DFT results

Calculations on F$_6$PuRa (No. 166) with r²SCAN+U yield a magnetic moment on the plutonium atom of 3.51 μ_B.

Calculations on Br$_6$Cu$_2$NaRb$_2$ (No. 12) with r²SCAN+U+rVV10 yield a magnetic moment on the copper atom of 0.24 μ_B.

Calculations on F$_4$O$_2$PuRb$_2$ (No. 12) with DFT (r2SCAN) yield a magnetic moment on the plutonium atom of 1.65 μ_B and a magnetic moment on the oxygen atom of -0.10 μ_B.

With r²SCAN+U, we obtain for YNi4Au3O12 (Im-3) a magnetic moment on the nickel atom of 1.22 μ_B, a magnetic moment on the gold atom of -0.04 μ_B and a magnetic moment on the oxygen atom of -0.08 μ_B.

With DFT (r2SCAN), we obtain for B$_2$CeEu$_2$N$_4$ (No. 71) a magnetic moment on the cerium atom of 0.54 μ_B, a magnetic moment on the europium atom of 6.41 μ_B and a magnetic moment on the nitrogen atom of -0.08 μ_B.

Calculations on Cl$_6$KMgMn (No. 15) with r²SCAN+U+rVV10 yield a magnetic moment on the manganese atom of 3.79 μ_B.

With DFT (r2SCAN), we obtain for CaCo$_9$La$_2$ (No. 166) a magnetic moment on the calcium atom of -0.14 μ_B and a magnetic moment on the lanthanum atom of -0.34 μ_B.

With r²SCAN+rVV10, we obtain for NSb$_2$Sr$_4$ (No. 139) a magnetic moment on the nitrogen atom of 0.34 μ_B.

Calculations on InNi$_2$RuSc$_4$ (No. 166) with DFT (r2SCAN) yield a magnetic moment on the nickel atom of 0.45 μ_B, a magnetic moment on the ruthenium atom of 0.17 μ_B and a magnetic moment on the indium atom of 0.06 μ_B.

Calculations on TiWCo4 (F-43m) with DFT (r2SCAN) yield a magnetic moment on the tungsten atom of 0.47 μ_B and a magnetic moment on the cobalt atom of 1.64 μ_B.

With DFT (r2SCAN), we obtain for Eu$_2$O$_5$PdSr (No. 127) a magnetic moment on the europium atom of 5.99 μ_B and a magnetic moment on the palladium atom of -0.06 μ_B.

Calculations on CrIrO$_6$Pd (No. 163) with DFT (r2SCAN) yield a magnetic moment on the palladium atom of 0.11 μ_B, a magnetic moment on the chromium atom of 1.88 μ_B, a magnetic moment on the iridium atom of -0.49 μ_B and a magnetic moment on the oxygen atom of -0.11 μ_B.

With DFT (r2SCAN), we obtain for orthorhombic YMnGa2 (Cmcm) a magnetic moment on the yttrium atom of -0.12 μ_B, a magnetic moment on the manganese atom of 3.72 μ_B and a magnetic moment on the gallium atom of -0.06 μ_B.

With DFT (r2SCAN), we obtain for AgAu$_2$O$_4$ (No. 88) a magnetic moment on the silver atom of 0.40 μ_B, a magnetic moment on the gold atom of 0.04 μ_B and a magnetic moment on the oxygen atom of 0.13 μ_B.

With DFT (r2SCAN), we obtain for LaEuGa3O7 (Cmm2) a magnetic moment on the europium atom of 6.71 μ_B.

Calculations on Ba2EuPtO6 (Fm-3m) with DFT (r2SCAN) yield a magnetic moment on the europium atom of 5.89 μ_B, a magnetic moment on the platinum atom of -0.34 μ_B and a magnetic moment on the oxygen atom of -0.11 μ_B.

With r²SCAN+rVV10, we obtain for BiEuRb (No. 129) a magnetic moment on the europium atom of 6.93 μ_B and a magnetic moment on the bismuth atom of -0.07 μ_B.

With DFT (r2SCAN), we obtain for Fe$_4$ScSn$_6$ (No. 121) a magnetic moment on the scandium atom of -0.05 μ_B and a magnetic moment on the iron atom of 2.48 μ_B.

Calculations on Ca$_4$Sr$_5$ (No. 139) with DFT (r2SCAN) yield a magnetic moment on the calcium atom of 0.06 μ_B.

With DFT (r2SCAN), we obtain for Cs2CdZn3F12 (R-3m) a magnetic moment on the cadmium atom of 0.06 μ_B and a magnetic moment on the zinc atom of 0.21 μ_B.

Calculations on ScFePd6 (P4/mmm) with DFT (r2SCAN) yield a magnetic moment on the scandium atom of -0.05 μ_B and a magnetic moment on the iron atom of 3.59 μ_B.

Calculations on Y2TaMnSi2 (P-4m2) with DFT (r2SCAN) yield a magnetic moment on the yttrium atom of 0.12 μ_B, a magnetic moment on the tantalum atom of -0.35 μ_B, a magnetic moment on the manganese atom of 3.18 μ_B and a magnetic moment on the silicon atom of -0.05 μ_B.

With DFT (r2SCAN), we obtain for CMo$_3$Ni$_3$ (No. 227) a magnetic moment on the molybdenum atom of 0.04 μ_B.

Calculations on Cl$_6$Fr$_2$GdLi (No. 225) with r²SCAN+rVV10 yield a magnetic moment on the gadolinium atom of 6.94 μ_B.

Calculations on Co$_5$P$_3$Yb (No. 62) with DFT (r2SCAN) yield a magnetic moment on the ytterbium atom of 0.30 μ_B.

With DFT (r2SCAN), we obtain for Ba$_2$InMg (No. 44) a magnetic moment on the indium atom of -0.04 μ_B.

Calculations on K$_3$P$_2$ (No. 15) with r²SCAN+rVV10 yield a magnetic moment on the phosphorus atom of 0.16 μ_B.

With r²SCAN+rVV10, we obtain for K2LaUTe4 (P2/m) a magnetic moment on the uranium atom of 2.83 μ_B.

Calculations on AmHO$_5$S (No. 14) with DFT (r2SCAN) yield a magnetic moment on the americium atom of 5.50 μ_B.

Calculations on CaF$_6$Ir (No. 225) with DFT (r2SCAN) yield a magnetic moment on the iridium atom of 0.51 μ_B.

With DFT (r2SCAN), we obtain for AlFe$_6$Ti (No. 123) a magnetic moment on the titanium atom of -0.93 μ_B and a magnetic moment on the aluminum atom of -0.16 μ_B.

With DFT (r2SCAN), we obtain for Co$_2$PdPt$_9$ (No. 123) a magnetic moment on the cobalt atom of 2.31 μ_B and a magnetic moment on the palladium atom of 0.12 μ_B.